Calculated properties

Y3Zn2In3 [P-62m]
functional: PBEsol
formation energy from the elements: -0.5 eV/atom

Pb4S3Te [C2/c]
functional: r2SCAN
remark: doubtful: it includes the strain energy of another functional's geometry
formation energy from the elements: -0.6 eV/atom